Computed values

## F diffusion along the Ir Σ5(001) twist GB (fcc)
r²SCAN results
remark: this method missed its lab check
segregation energy, E_seg, with respect to the most stable bulk site in Ir (negative for attraction): -1.60 eV